Pt2NbTi5 (P-4m2), (100) facet, outermost layer Ti, subsurface Ti2Pt
functional: r²SCAN
electron work function: 3.39 eV